Calculated properties

SevenNet-0 (machine-learned potential) gives Mg₂ScNbO₆ (space group R3) a V/N of 11.4 Å3/atom.
PET-OMAD-S (machine-learned potential) predicts that Al2GeO (space group I-42d) (remark: without LO-TO splitting) has a highest Γ-point phonon frequency of 441 cm^-1.
r2SCAN meta-GGA gives Ta₂CoAl₃ (space group R3̄m) (-0.5% [112̄0] uniaxial strain) a lowest zone-center optical phonon frequency (negative if imaginary) of 112.5 cm^-1.
HSE06 hybrid DFT predicts that ordered TiMo₀.₅W₀.₅Ge₂Si₂ (space group C222) has a density of electronic states g(E) within roughly 0.4 eV on either side of the Fermi level of 0.231 states/eV per atom.